1. Sr2Bi2O7 [Imma], +0.5% biaxial strain in the (010) plane: HSE06 hybrid DFT longest distance from Sr to its first shell of neighbours 2.940 Å, strain normal to the (010) plane -0.431 %
2. Sr2TaNO3 [Cmcm], -2.4% biaxial strain in the (010) plane: r2SCAN meta-GGA longest distance from Sr to its first shell of neighbours 2.799 Å, strain normal to the (010) plane 1.884 %
3. Sr2Au [Pnnm, #58], (010) biaxial strain, ε = +1.2%: r2SCAN meta-GGA longest distance from Sr to its first shell of neighbours 3.141 Å, strain normal to the (010) plane -1.190 %
4. SrLi2GeS2Se2 [C2, #5], (001) biaxial strain, ε = +1%: r2SCAN meta-GGA longest distance from Sr to its first shell of neighbours 3.332 Å, strain normal to the (001) plane -0.650 %
5. SrRu2S4O2 [C2, #5], (001) biaxial strain, ε = +1%: r2SCAN meta-GGA longest distance from Sr to its first shell of neighbours 2.483 Å, strain normal to the (001) plane -1.231 %
6. SrO3 [Aea2, #41], under 5 GPa: r2SCAN meta-GGA longest distance from Sr to its first shell of neighbours 3.290 Å, change in volume -6.732 %
7. SrPb5Te6 [C2/m, #12], (010) biaxial strain, ε = +1.5%: r2SCAN meta-GGA longest distance from Sr to its first shell of neighbours 3.368 Å, strain normal to the (010) plane -1.050 %
8. SrCaMgPAs [Cmc21], at 1.5 GPa: HSE06 hybrid DFT longest distance from Sr to its first shell of neighbours 3.685 Å, change in volume -3.146 %